Computed values

Formula & Symmetry & System & Method & Remark & Formation enthalpy [eV] \\
\hline
Ga2AlN2P & Imm2 & neutral P-on-N antisite, 30-atom cell, from the pure elements & mBEEF & doubtful: it includes the strain energy of another functional's geometry & 1.22 \\